First-principles data

* LaNiCu2Zn in Imm2: r²SCAN absorption cross section per unit volume of a small sphere in water from 400 to 700 nm 18 μm²/μm³, absorption cross section per unit volume of a small sphere in water from 700 to 1350 nm 4.7 μm²/μm³
* MgInGa2 in Cmcm: r²SCAN absorption cross section per unit volume of a small sphere in water from 400 to 700 nm 5.6 μm²/μm³, absorption cross section per unit volume of a small sphere in water from 700 to 1350 nm 2.5 μm²/μm³